Computed values

## niobium oxide dibromide in C2/m, #12
r2SCAN+D3(BJ) results
formation energy: -1.92 eV/atom

## CaGeC2O6 in R-3, #148
MACE-MPA-0 (machine-learned potential) results
remark: without LO-TO splitting
highest zone-center phonon: 1368 cm-1

## SrNb2O5 in Cmmm, #65
HISS results
volume: 12.1 Å³/atom

## α-PbO2-type magnesium hydride, uniaxial [010] strain of +0.8%
HSE06 results
calculated band gap: 4.78 eV

## Ba2MnMoO6 in Fm-3m, #225
r2SCAN results
magnetic moment: 0.50 μB/atom

## corundum-type Mg4Ta2O9, under biaxial strain of -2% in the (11-20) plane
SevenNet-l3i5 (machine-learned potential) results
energy relative to the unstrained cell: 7.532 meV/atom
mean in-plane stress, positive in tension: -5.536 GPa

## Rb2Hg3Sn2S8 in P-1, #2
AM05 results
calculated smallest direct gap: 1.735 eV

## ordered Ga0.25Sc0.25Al0.5N in I-4m2, #119
PBEsol results
volume: 9.4 Å³/atom